Computed values

| Compound | Space group | Method | Theoretical optical absorption onset relative to E_g [eV] | Optical absorption edge at 10 μm⁻¹ (direct transitions only) [eV] | Absorption coefficient at 589 nm from direct transitions [per μm] | Limiting efficiency of a 0.5-micrometre-thick solar cell based on the direct absorption spectrum [%] |
|---|---|---|---|---|---|---|
| sodium manganese chloride (NaMn2Cl6) | C2/m | r²SCAN+U shifted to the HSE06 gap | 0.17 | 0.65 | 12 | 9.5 |
| rhenium gallium germanide (ReGaGe) | I4mm | r²SCAN shifted to the HSE06 gap | 0.49 | 1.85 | 15 | 8.3 |